When Nb1 O10 Sb2 Ta1 (Pm) is calculated with DFT (PBE) (remark: doubtful: it includes the strain energy of another functional's geometry), the ΔHf is -2.0 eV/atom. We ran DFT (PBEsol) on CrSnO3 (R3) (remark: not the ground state) and found that its ΔHf is -1.6 eV/atom.